At the DFT-r2SCAN level, V2GaN [P63/mmc] shows a shortest V–N bond length of 2.01 Å and a shortest V–Ga bond length of 2.69 Å.

According to DFT-r2SCAN, LuIn2Sn [P4/mmm] has a shortest In–In distance of 3.18 Å and a shortest Lu–Sn bond length of 3.18 Å.

According to DFT-r2SCAN, Ni2Be4Si [P63mc] has a shortest Be–Be distance of 2.05 Å, a shortest Ni–Be bond length of 2.11 Å and a shortest Ni–Si bond length of 2.37 Å.

At the DFT-r2SCAN level, Mg2Cu3Al2 [R-3m] shows a shortest Cu–Al bond length of 2.50 Å and a shortest Mg–Cu bond length of 2.67 Å.

According to r2SCAN+rVV10, NaIn3Cl4 [Pmn2_1] has a shortest Na–Cl bond length of 2.67 Å and a shortest In–Cl bond length of 2.69 Å.

According to r2SCAN+rVV10, AlCr4Te8 [F-43m] has a shortest Al–Te bond length of 2.62 Å and a shortest Cr–Te bond length of 2.69 Å.

According to DFT-r2SCAN, La3Cu3Ag [C2/m] has a shortest Cu–Cu distance of 2.48 Å, a shortest Cu–Ag bond length of 2.63 Å, a shortest La–Ag bond length of 3.08 Å and a shortest La–Cu bond length of 3.09 Å.

According to r2SCAN+U, Ra3Mn2RuO9 [R3m] has a shortest Mn–O bond length of 1.90 Å, a shortest Ru–O bond length of 1.99 Å and a shortest Ra–O bond length of 2.92 Å.

According to DFT-r2SCAN, MgB [R-3m] has a shortest B–B distance of 1.80 Å and a shortest Mg–B bond length of 2.45 Å.

According to r2SCAN+U, SrMnPuO6 [P-31c] has a shortest Mn–O bond length of 1.91 Å, a shortest Pu–O bond length of 2.06 Å and a shortest Sr–O bond length of 2.53 Å.

According to DFT-r2SCAN, CaCu5Si2 [Immm] has a shortest Cu–Si bond length of 2.28 Å and a shortest Ca–Si bond length of 2.98 Å.

At the DFT-r2SCAN level, NpIrAl4Si2 [P4/mmm] shows a shortest Si–Si distance of 2.26 Å, a shortest Ir–Al bond length of 2.50 Å and a shortest Np–Si bond length of 3.17 Å.

According to r2SCAN+rVV10, FeTaSe3 [P21/m] has a shortest Fe–Se bond length of 2.36 Å and a shortest Ta–Se bond length of 2.57 Å.

At the DFT-r2SCAN level, YScAgAu [F-43m] shows a shortest Sc–Ag bond length of 3.04 Å, a shortest Y–Ag bond length of 3.04 Å and a shortest Y–Au bond length of 3.04 Å.

According to DFT-r2SCAN, LaCu4Ag8 [I4/mmm] has a shortest Cu–Cu distance of 2.58 Å, a shortest Cu–Ag bond length of 2.66 Å, a shortest Ag–Ag distance of 2.78 Å and a shortest La–Ag bond length of 3.23 Å.

At the r2SCAN+rVV10 level, Rb2ZrBr4Cl2 [I4/mmm] shows a shortest Zr–Cl bond length of 2.45 Å, a shortest Zr–Br bond length of 2.63 Å and a shortest Rb–Br bond length of 3.67 Å.

At the DFT-r2SCAN level, ZrRhGa [P-62m] shows a shortest Rh–Ga bond length of 2.58 Å and a shortest Zr–Rh bond length of 2.78 Å.

At the r2SCAN+U level, Zr3TiF15 [C2/c] shows a shortest Ti–F bond length of 1.98 Å and a shortest Zr–F bond length of 2.07 Å.

According to r2SCAN+rVV10, Eu2SeAt2 [R-3m] has a shortest Eu–Se bond length of 3.09 Å and a shortest Eu–At bond length of 3.30 Å.

At the r2SCAN+rVV10 level, K2PmErTe4 [P2/m] shows a shortest Er–Te bond length of 3.08 Å, a shortest Pm–Te bond length of 3.15 Å and a shortest K–Te bond length of 3.45 Å.

According to r2SCAN+rVV10, BaAg2GeSeS3 [Cm] has a shortest Ge–S bond length of 2.22 Å, a shortest Ge–Se bond length of 2.35 Å, a shortest Ag–S bond length of 2.56 Å and a shortest Ba–S bond length of 3.25 Å.

At the DFT-r2SCAN level, Ca3NiSn4 [Pmmn] shows a shortest Ni–Sn bond length of 2.58 Å and a shortest Ca–Ni bond length of 2.89 Å.

At the DFT-r2SCAN level, NaCaLaH6 [P3] shows a shortest Na–H bond length of 2.27 Å, a shortest Ca–H bond length of 2.28 Å and a shortest La–H bond length of 2.38 Å.

According to DFT-r2SCAN, ScCd2Sn [P4/mmm] has a shortest Cd–Cd distance of 3.05 Å and a shortest Sc–Sn bond length of 3.05 Å.

According to DFT-r2SCAN, K3HgF6 [P21/c] has a shortest Hg–F bond length of 2.09 Å and a shortest K–F bond length of 2.55 Å.

At the r2SCAN+rVV10 level, CsCaNpBr6 [P-31c] shows a shortest Ca–Br bond length of 2.89 Å, a shortest Np–Br bond length of 2.90 Å and a shortest Cs–Br bond length of 3.56 Å.

At the DFT-r2SCAN level, CdBeO2 [Pna2_1] shows a shortest Be–O bond length of 1.64 Å and a shortest Cd–O bond length of 2.19 Å.

According to DFT-r2SCAN, Ca3Ga2Ge2 [Immm] has a shortest Ga–Ga distance of 2.41 Å, a shortest Ga–Ge bond length of 2.49 Å and a shortest Ca–Ga bond length of 3.12 Å.

According to DFT-r2SCAN, Lu2Ge2O7 [P-1] has a shortest Ge–O bond length of 1.72 Å and a shortest Lu–O bond length of 2.16 Å.

According to DFT-r2SCAN, Zr6VSb2 [P-62m] has a shortest Zr–V bond length of 2.68 Å and a shortest Zr–Sb bond length of 3.00 Å.

According to r2SCAN+rVV10, Ba3Au4Sb4 [Immm] has a shortest Au–Au distance of 2.72 Å, a shortest Au–Sb bond length of 2.72 Å, a shortest Ba–Au bond length of 3.63 Å and a shortest Ba–Sb bond length of 3.63 Å.

At the DFT-r2SCAN level, W2MoCoB3 [Cmcm] shows a shortest B–B distance of 1.89 Å, a shortest Co–B bond length of 2.05 Å, a shortest W–B bond length of 2.31 Å and a shortest Mo–B bond length of 2.35 Å.